Computed values

Calculations on As2 B3 Sb1 (space group P3m1, No. 156) with r²SCAN yield a lowest optical-branch frequency at the BZ center (negative for an imaginary mode) of 103.1 cm-1, a lattice thermal conductivity at 300 K, averaged over x, y and z of 337.8 W/(m·K), a lattice thermal conductivity κ⊥ (normal to c) at 300 K of 412.0 W/(m·K), a c-axis component of the lattice thermal conductivity tensor at 300 K of 189.3 W/(m·K) and a mean κ_lat of the monoisotopic crystal at T = 300 K of 415.1 W/(m·K).